Simulation summary

With r²SCAN, we obtain for wurtzite AlN co-doped with Be (8.33% of cation sites) and Si (8.33% of cation sites) (stress-free, one quasi-random Al40Be4Si4N48 cell) (remark: the same calculation in r2SCAN+rVV10 missed its lab check) an electronic dielectric constant in the basal plane of 4.22 and an out-of-plane optical dielectric constant (parallel to c) of 4.43. With r²SCAN-D4//ωB97X-D3(BJ), we obtain for the gas-phase dissociative electron attachment e⁻ + RuCpMe → RuCp⁻ + CH3 (remark: not checked against measurements; a ground state's spin is unsure) a 0 K thermochemical limit for the reaction of 2.21 eV. With B2GP-PLYP-D3(BJ)//ωB97X-D3(BJ), we obtain for the electron-induced heterolytic dissociation ZrF<sub>4</sub>(AsH<sub>3</sub>) → ZrF<sub>4</sub>⁻ + AsH<sub>3</sub>⁺ in the gas phase (remark: not checked against measurements) a 0 K thermochemical limit for the reaction of 9.49 eV. With r²SCAN on r²SCAN+rVV10 geometries, we obtain for an M-phase (P21/c) ZrO<sub>2</sub> (-111) film with 5 layers of metal ions and vacuum on both sides (with 3 HCl taken up on each face per 44 Å² cell) (remark: not checked against measurements; sensitive to the arrangement of H) a magnitude of the vacuum-level step across the film of 0.00 eV. Calculations on gaseous Co3(CO)9Se (from the crystal with space group P-1, 2 formula units per primitive cell) with r²SCAN on an unrelaxed geometry taken from a crystal yield an energy of the S = 15/2 state relative to the S = 1/2 state of 2078 kJ/mol. With transition-state theory with Eckart tunneling on ωB97M-V//ωB97X-D3(BJ), we obtain for the vapor-phase ligand metathesis of GeCl<sub>4</sub> with SiH<sub>2</sub>Cl<sub>2</sub> giving GeHCl<sub>3</sub> and SiHCl<sub>3</sub> (remark: not checked against measurements) a log10(k<sub>∞</sub>/cm³ molecule⁻¹ s⁻¹) at 100 °C of -38.7, a log10(k<sub>∞</sub>/cm³ molecule⁻¹ s⁻¹) at 200 °C of -33.7, a log10(k<sub>∞</sub>/cm³ molecule⁻¹ s⁻¹) at 300 °C of -30.4 and a log10(k<sub>∞</sub>/cm³ molecule⁻¹ s⁻¹) at 400 °C of -28.1. Calculations on the etch reaction AlF3(s) + 3 CH4(g) → Al(CH3)3(g) + 3 HF(g) of AlF<sub>3</sub>(s) in R-3c with HSE06-D3(BJ)//r²SCAN+rVV10 (remark: only r2SCAN+rVV10 has a lab check's verdict) yield a net reaction energy per atom removed of 8.71 eV. With rev-vdW-DF2, we obtain for HCl/Ti<sub>5</sub>Si<sub>3</sub>(0001) with mixed Si/Ti termination (remark: this method missed its lab check; the program warned about an electronic state) an energy of adsorption (negative = exothermic) of -0.48 eV.